Calculated properties

compound	space group	case	method	remark	substitution energy [eV]
RbK2Ag3Sb2	R-3m, no. 166	substitutional Au on the Ag site (Au_Ag), 1-in-12 replacement	PBEsol+D3(BJ)	doubtful: it includes the strain energy of another functional's geometry	-0.29